Calculations on Cu at a Σ = 7 (321)[-111] symmetric tilt boundary in BCC Mo (solute coverage of one atom per 0.93 nm²) with PBEsol (remark: the same calculation in r2SCAN missed its lab check) yield an energy change on moving the solute from a substitutional site in bulk Mo to the most stable segregation site of -0.96 eV.